Crystal, System, Method, Remark, Result
amorphous InGaZnO4, "O atom (bonded to 3 In and 1 Zn; 2.77 Å from the defect) at an O vacancy (charge +2; the missing O was bonded to 1 In and 2 Zn; nearest metals Zn at 2.0 Å, In at 2.2 Å, Zn at 2.4 Å, Ga at 2.7 Å and Ga at 2.7 Å)", LAK on r²SCAN geometries, such values missed their lab check; a learned potential made the glass, quadrupole coupling C_Q of ¹⁷O 3.51 MHz
"amorphous mixed oxide of indium, gallium and zinc in the atomic proportions 2:1:2", "O atom (bonded to 2 In and 2 Zn; 3.34 Å from the defect) at an O vacancy (charge +2; the missing O was bonded to 1 In and 3 Zn; nearest metals Zn at 1.9 Å, Zn at 2.4 Å, Zn at 2.4 Å, In at 2.6 Å and Zn at 3.1 Å)", r²SCAN, "not checked against measurements; a learned potential made the glass; without the cell's charged background, about 0.2 eV higher per unit of positive charge; with the core hole its sign may differ", initial-state O 1s binding-energy shift (relative to its element's mean in the defect-free film) 0.12 eV; initial-state O 1s binding-energy shift (relative to the same atom without the defect) 0.22 eV
substitutional fluorine impurity (F_O) in an amorphous oxide of Ga and Zn in the atomic ratio 1:5, "at an O position whose bonds to Zn were 1.82, 2.05, 2.12 and 2.18 Å long before the defect was created", r²SCAN, a learned potential made the glass; not checked against measurements; one site in one model, "Fermi level, counted upwards from the conduction band minimum, at which the ion takes two electrons and parts into a neutral O vacancy and a distant ion (charge +1) 0.41 eV"
isolated Ru adatom on strained Au(111) (in-plane εxx = εyy = −1.5%), -, transition-state theory on r²SCAN+rVV10, "not checked against measurements; only a scale, as the barrier is under 3 kT", rate per path of hopping in the easiest direction (25 °C) 2.9e+11 s⁻¹; rate per path of hopping in the easiest direction (100 °C) 4.4e+11 s⁻¹; rate per path of hopping in the easiest direction (250 °C) 7e+11 s⁻¹; rate per path of hopping in the easiest direction (400 °C) 9.1e+11 s⁻¹
Cu diffusion along the coincidence interface of Ru(0001) with N-terminated WC-type TaN(0001), "16:13 coincidence cell, rotation angle 13.9°, TaN strained by 2.2% and 2.2%", RPBE, the same calculation in r2SCAN missed its lab check; an idealized interface; not relaxed in its magnetic state, energy of the pair of substitutional Cu and a vacancy on Ru sites above the most stable state of Cu there 0.39 eV
non-crystalline SiO2 carrying 4.1 OH per nm² of surface, "Cl atom (in a molecule with no bond to the surface; bonded to Si; one of 2 alike) of intact adsorbed SiMe2Cl2, at a coverage of 0.69/nm²", HSE06 ΔSCF on r²SCAN+rVV10 geometries, "its lab check passed, but had no case like this; one small patch, and a learned potential made the glass; the surface is metastable, as it has a lower form", "core-level Cl 2p3/2 binding energy (from the vacuum level of the adsorbate-free surface, calibrated to one measured line) 205.45 eV"
water-induced Ge–O bond scission in aqueous GeH(SiH3)2-OH (a molecular model of SiGe), associative reaction in pure water with 3 more waters included explicitly, PBE0-D3(BJ)/SMD//B3LYP-D4, this method missed its lab check; the change with temperature is unreliable, "log10 of the Eyring rate per bond in s⁻¹ (80 °C, in pure water) -3.3; log10 of the Eyring rate per bond in s⁻¹ (160 °C, in pure water) -1.8"
zincblende aluminum phosphide, strontium dopant on an aluminum site, r²SCAN, -, "distance from the Sr atom to its nearest neighbour, P (charge +1) 2.81 Å; displacement of the Sr atom from the lattice site (charge +1) 1.02 Å; distance from the Sr atom to its nearest neighbour, P (charge 0) 2.71 Å; displacement of the Sr atom from the lattice site (charge 0) 0.64 Å"
A-lanthanum oxide, "nitrogen–nitrogen defect pair (N_O–N_O), charge +1, spin 1/2, on the O site with 6 La at a mean 2.73 Å and the O site with 4 La at a mean 2.39 Å, about Cs symmetry, nucleus: N with 1 N at 1.36 Å and 3 La at 2.34 to 2.50 Å, part of the defect, 1.36 Å from the atom with the most spin", HSE, this charge is never the stable one, net p spin on the atom (in its PAW sphere) 0.233 electrons
RuO4/Si(100)-(2×1) with NH2 and H on opposite ends of each dimer and every NH2 on the same side of the row, "coverage 0.85 per nm², reacted: split into RuO (on Si) and 3 × O (on Si), 3 Ru-O bonds opened", HSE06-D3//r²SCAN+rVV10, not checked against measurements; other products may be lower, reactive adsorption energy from the gas (negative if exothermic) -9.17 eV
cubic indium oxide, "fluorine–zinc defect pair (F_i–Zn_In), energetically preferred configuration in each charge state", r²SCAN, the pair may not be bound; not checked against measurements, transition level above valence band (-1/-2) 1.02 eV; pressure coefficient of the transition level's height above the valence band (-1/-2) 4 meV/GPa; pressure coefficient of the transition level's depth below the conduction band (-1/-2) 30 meV/GPa
bare β-Mo2N(001), "ordered monolayer of the carboxylic acid C13H26O2 (R-COOH → RCOO* + ½ H2, R = dodecyl), 3.69 molecules per nm², 2 per cell", rev-vdW-DF2, this kind of calculation missed its lab check; r2SCAN+rVV10's magnetism here may be an artefact; such tilts were far too large, mean tilt of the tails from the surface normal 47.5 degrees